Task: estimate the OFR2 result for In₃Sn₄ (space group C2/m) (fixed Au₃Sn₄ cell).
Answer: density of electronic states g(E) within roughly 0.2 eV on either side of the Fermi level 0.433 states/eV per atom

Q: What does r2SCAN give for Nb3Co8Ni (space group P3m1) (at 12 GPa)?
A: The net magnetic moment μ is 0.63 μ_B/atom.

Q: What does PET-OMAD-S (machine-learned potential) give for PbTiGeO₅ (space group C2/c)?
A: The average volume per atom is 12.9 Å³/atom.

Q: What does r2SCAN+SOC give for ZrFeSb (space group P6₃mc)?
A: The net magnetic moment μ is 0.45 μ_B/atom.